DFT results

crystal & symmetry & experiment & method & remark & formation energy [eV/atom] \\
\hline
monoclinic AsAl$_{2}$BN$_{4}$ & #8 & - & optB88-vdW & doubtful: it includes the strain energy of another functional's geometry & -0.6 \\
monoclinic Sn$_{7}$Ge$_{3}$Si$_{6}$ & #6 & - & r²SCAN+SOC & doubtful: it includes the strain energy of another functional's geometry & 0.2 \\
orthorhombic PdRuSi & #38 & - & revPBE & doubtful: it includes the strain energy of another functional's geometry & -0.4 \\
orthorhombic WVSi$_{4}$ & #65 & - & DFT (PBEsol) & doubtful: it includes the strain energy of another functional's geometry & -0.5 \\
karelianite (V$_{2}$O$_{3}$) & - & formation enthalpy -296 kcal/mol (298 K) & DFT-LDA & doubtful: it includes the strain energy of another functional's geometry & -2.7 \\
B1 SiC & - & SiC (3C, F-43m): formation enthalpy -66.9 kJ/mol (300 K) & DFT (PBEsol) & - & 0.4 \\
tetragonal Cr$_{2}$SSe & #99 & - & PBE+D3(BJ) & - & -0.4 \\
rhombohedral Pb$_{5}$C$_{3}$Ge$_{2}$ & #160 & - & DFT-LDA & - & 1.1 \\
hexagonal In$_{2}$Ga & #189 & - & DFT (PBEsol) & - & 0.0 \\
rhombohedral Sc$_{2}$GaAlO$_{6}$ & #146 & - & DFT (PBEsol) & - & -3.1 \\
orthorhombic PdSi$_{4}$ & #68 & - & PET-OMAD-S (machine-learned potential) & - & -0.1 \\
rhombohedral Al$_{5}$BN$_{6}$ & #146 & - & DFT (PBE) & doubtful: it includes the strain energy of another functional's geometry & -1.2 \\